First-principles data

MACE-MPA-0 (machine-learned potential) predicts that Cr4 Hf1 Nb1 in F4̄3m (-1.5% biaxial strain in the (110) plane) has a lowest ω_opt(Γ) (< 0 if imaginary) of 137.3 cm⁻¹.